{"formula": "Al₂In₄P₃Sb₃", "sg": "Cm", "xc": "PBEsol", "polycrystalline shear modulus in the Voigt-Reuss-Hill approximation [GPa]": 27.52, "E_VRH [GPa]": 71.04}
{"formula": "HfNbS₄", "case": "2D sheet, in-plane strain: -1%, biaxial", "xc": "PBEsol", "electron work function [eV]": 5.54}
{"formula": "RhCoAs", "sg": "Pnma", "xc": "PBE", "largest single-site spin moment (m_max) [Bohr magnetons]": 0.350}
{"formula": "CuNi", "sg": "R3̄m", "case": "in the PdNi lattice", "xc": "PBEsol", "mean distance to the closest neighbouring atom [Å]": 2.587, "average Cu-site bond length (12 nearest neighbors) [Å]": 2.620}